DFT results

PBEsol run on Ti2Cu4Ni2B in I4/mmm finished: enthalpy of formation = -0.04 eV atom⁻¹
MACE-MPA-0 (machine-learned potential) run on WPt3 in Pm-3m finished: enthalpy of formation = -0.05 eV atom⁻¹
LDA run on TaVMoRu in P4mm finished: enthalpy of formation = -0.25 eV atom⁻¹
r2SCAN run on HgBe4Se4Te in Imm2 finished: enthalpy of formation = -0.65 eV atom⁻¹
BLYP run on SrMgZn2 in R-3m finished: enthalpy of formation = -0.28 eV atom⁻¹
mBEEF run on MgBe2ZnSe3S in Cm finished: enthalpy of formation = -0.98 eV atom⁻¹
PBEsol run on Cd2OTe in Pnma finished: enthalpy of formation = -0.59 eV atom⁻¹
SevenNet-l3i5 (machine-learned potential) run on NaCuC2 in P4/mmm finished: enthalpy of formation = 0.25 eV atom⁻¹
r2SCAN run on LaHTeSe in Pm finished: enthalpy of formation = -1.25 eV atom⁻¹
r2SCAN run on LuMoN3 in Cmcm finished: enthalpy of formation = -1.09 eV atom⁻¹
LDA run on TlCdFBr2 in P21/m (remark: doubtful: it includes the strain energy of another functional's geometry) finished: enthalpy of formation = -1.37 eV atom⁻¹
PET-OMat-S (machine-learned potential) run on YSeH in P63/mmc finished: enthalpy of formation = -1.44 eV atom⁻¹